Calculated properties

- wurtzite GaN (space group P63mc), Cd on Ga's site next to Ge on Ga's site, charge +1, spin 1/2, about C1 symmetry, nucleus: Ga with 4 N at 1.93 to 1.95 Å, 1.95 Å from the atom with the most spin, the lower in isotropic coupling's size of 2 such: PBEsol on HSE06 geometries quadrupole coupling eQVzz/h of ⁶⁹Ga 10.3 MHz, net spin on the atom (in its Voronoi cell) -0.001 electrons